compound & space group & case & method & remark & result \\
\hline
Au/Pd(100) grown at 320 K with a flux of 0.05 ML s⁻¹ & - & - & PBE hop and exchange barriers with kinetic Monte Carlo & - & proportion of atoms entering the seed by place exchange 0.0 % \\
CaMn$_2$O$_5$ & #12 & - & r2SCAN+U & - & largest atomic magnetic moment 2.48 Bohr magnetons; saturation magnetization 0.00 T; energetic preference for ferromagnetism over the lowest-lying alternative ordering -52 meV per magnetic atom \\
SrAlGeH & #156 & - & r2SCAN & - & magnetic moment per atom 0.00 μ_B/atom \\
SnO, doped with 10^17 cm⁻³ Na, grown at 400 °C with anion share 1 & - & - & r2SCAN & in holes, at the solubility limit & doping limit in cm⁻³ (log10) 19.58 \\
GaZrS & #129 & - & r2SCAN+rVV10 & - & theoretical density 6.02 g cm⁻³; cohesive energy 5.30 eV per atom; DOS at the Fermi level 0.397 per eV per atom \\
Li$_2$La$_2$Ge$_3$ (001) surface & #63 & - & PBE & - & specific surface energy 0.86 J m⁻² \\
Tl$_2$BeCl$_4$ & #62 & - & r2SCAN & - & r2SCAN high-frequency relative permittivity 3.57 \\
W2Os2Pt & Cmcm & (001) surface & PET-MAD, on a structure that it relaxed and DFT didn't & - & H adsorption energy from a machine-learned potential (structure relaxed with the same potential) -0.64 eV; N adsorption energy from a machine-learned potential (structure relaxed with the same potential) -1.28 eV; ΔE$_{ads}$(H*) − ΔE$_{ads}$(N*) (MLFF energies, MLFF-optimised structures) 0.64 eV \\
BaTh2As3 & P-3m1 & (01-13) surface & r2SCAN & - & specific surface energy 0.82 J m⁻² \\
Li2BaCaH6 & Cm & - & PBEsol & - & formation energy per atom -0.54 eV per atom \\
Mg$_7$O$_6$(OH)$_2$ & #164 & - & r2SCAN & - & theoretical density 3.31 g cm⁻³; E$_{compound}$ − E$_{competing}$ phases 10 meV atom⁻¹; cohesive energy 4.95 eV per atom \\
double perovskite Cs$_2$NaLuCl$_6$ & - & - & r2SCAN+rVV10 & - & magnetic moment per atom 0.00 μ_B/atom \\